Simulation summary

## orthorhombic InAlPAs in Pmm2, biaxial ε<sub>∥</sub> = -2.4%, (010) plane
GGA-PBEsol results
average volume per atom: 23.3 Å³ per atom

## In4Ga2P3As3 in P3m1, at 2 GPa
GW (G0W0 from HSE06) results
computed smallest valence-to-conduction band gap at the same k-point: 1.140 eV

## orthorhombic Ca-Rh-Pd-Ga compound Ca<sub>2</sub>RhPdGa in Imm2
HSE results
frequency of the lowest Γ-point optical mode (negative values denote imaginary frequencies): 104.5 1/cm

## rhombohedral Sr-Ag-Ga compound SrAg<sub>2</sub>Ga in R-3m, uniaxial strain ε = +0.8% along [1-100]
BLYP results
density of states within about 0.2 eV of the Fermi energy: 0.516 states/eV per atom
Fermi velocity averaged over the Fermi surface: 6.537 10⁵ m/s

## monoclinic InSeF in C2/m
LDA results
direction-averaged hole mass m<sub>h</sub> (harmonic mean): 0.622 m0

## orthorhombic PdSnSb<sub>2</sub> (palladium tin antimonide) in Cmmm
HSE results
density of states within about 0.2 eV of the Fermi energy: 0.430 states/eV per atom
Fermi velocity averaged over the Fermi surface: 8.330 10⁵ m/s

## Mg2Zn2SSe3 in P3m1, +2% uniaxial strain along [11-20], other dimensions held
r2SCAN+D3(BJ)-ATM results
computed band gap: 2.10 eV

## rhombohedral Mg<sub>7</sub>S<sub>2</sub>Se<sub>3</sub>Te<sub>2</sub> in R3m
HSE12s results
m<sub>e</sub>*: 0.24 m0

## Be3MgS2Se2 in R3m
WC results
remark: doubtful: it includes the strain energy of another functional's geometry
formation energy per atom: -0.97 eV per atom

## trigonal HfV<sub>3</sub>Ga<sub>2</sub>N<sub>2</sub> (hafnium vanadium gallium nitride) in P3m1
optPBE-vdW results
remark: doubtful: it includes the strain energy of another functional's geometry
formation energy per atom: -0.84 eV per atom

## rhombohedral Mg<sub>4</sub>N<sub>2</sub>BrI in R-3m
GGA-PBEsol results
computed smallest valence-to-conduction band gap at the same k-point: 0.460 eV

## CrB-type YSi, uniaxial strain ε = -1.5% along [010]
CHGNet 0.3.0 (machine-learned potential) results
average volume per atom: 21.6 Å³ per atom